DFT results

Q: What does r2SCAN give for Ga4InZn in C2/m?
A: The absorptive part of the interband relative permittivity at 3 eV is 9.5 and the absorptive part of the interband relative permittivity at 5 eV is 1.9.

Q: What does r2SCAN give for In3Mg3NiRh2 in P-62m?
A: The absorptive part of the interband relative permittivity at 3 eV is 12 and the absorptive part of the interband relative permittivity at 5 eV is 4.8.

Task: estimate the r2SCAN result for Al2AuCu8 in C2/m.
Answer: absorptive part of the interband relative permittivity at 0.5 eV 129, absorptive part of the interband relative permittivity at 0.75 eV 57, absorptive part of the interband relative permittivity at 1 eV 23, absorptive part of the interband relative permittivity at 1.25 eV 12, absorptive part of the interband relative permittivity at 1.5 eV 8.1 and absorptive part of the interband relative permittivity at 2 eV 5.8

Q: What does r2SCAN give for Cu3Au-type Pt3Sc?
A: The absorptive part of the interband relative permittivity at 0.5 eV is 13, the absorptive part of the interband relative permittivity at 0.75 eV is 30, the absorptive part of the interband relative permittivity at 1 eV is 20, the absorptive part of the interband relative permittivity at 1.25 eV is 19, the absorptive part of the interband relative permittivity at 1.5 eV is 19 and the absorptive part of the interband relative permittivity at 2 eV is 27.

Q: What does r2SCAN give for La4RhAg3 in P4/mmm?
A: The absorptive part of the interband relative permittivity at 0.5 eV is 89, the absorptive part of the interband relative permittivity at 0.75 eV is 41, the absorptive part of the interband relative permittivity at 1 eV is 22, the absorptive part of the interband relative permittivity at 1.25 eV is 14, the absorptive part of the interband relative permittivity at 1.5 eV is 13 and the absorptive part of the interband relative permittivity at 2 eV is 13.

Q: What does r2SCAN give for ScNiP in Pnma?
A: The absorptive part of the interband relative permittivity at 0.5 eV is 22, the absorptive part of the interband relative permittivity at 0.75 eV is 17, the absorptive part of the interband relative permittivity at 1 eV is 22, the absorptive part of the interband relative permittivity at 1.25 eV is 23, the absorptive part of the interband relative permittivity at 1.5 eV is 24 and the absorptive part of the interband relative permittivity at 2 eV is 23.

Q: What does r2SCAN give for AgY2Zn16 in R3m?
A: The absorptive part of the interband relative permittivity at 3 eV is 20 and the absorptive part of the interband relative permittivity at 5 eV is 5.7.

Task: estimate the r2SCAN result for AuPd2Ti in Pmmn.
Answer: absorptive part of the interband relative permittivity at 0.5 eV 30, absorptive part of the interband relative permittivity at 0.75 eV 26, absorptive part of the interband relative permittivity at 1 eV 21, absorptive part of the interband relative permittivity at 1.25 eV 23, absorptive part of the interband relative permittivity at 1.5 eV 32 and absorptive part of the interband relative permittivity at 2 eV 28